[RPBE//rev-vdW-DF2] the reaction HCOOH* → HCOO* + H* on Ru(0001) precovered with 1.3 (EtCp) per nm², 1.59 nm² cell (remark: the clean surface's cell may differ in width): transition-state energy relative to that on the clean surface, both referenced to the gas phase = 0.17 eV
[r2SCAN+rVV10//rev-vdW-DF2] elementary step MoCl5* → MoCl4* + Cl* on H-covered Mo(110) with 5.3 preadsorbed H atoms per nm², surface cell area 1.12 nm² (remark: the same calculation in rev-vdW-DF2 missed its lab check on clean surfaces' barriers; the clean surface's value is doubtful; further bonds break past the saddle): transition-state energy relative to that on the clean surface, both referenced to the gas phase = -0.07 eV
[rev-vdW-DF2] Rh(CH2CHCH)(CO)2* dissociation into Rh(CO)2* and CH2CHCH* on O-precovered Rh(111) (9.9 O/nm²), surface cell area 1.01 nm² (remark: this method missed its lab check on clean surfaces' barriers; the layer rearranges into a higher form than its reference, and a lower one may exist; the search may have missed a lower arrangement of the layer; it binds differently on the clean surface; the clean surface's value is doubtful): transition-state energy relative to that on the clean surface, both referenced to the gas phase = 3.34 eV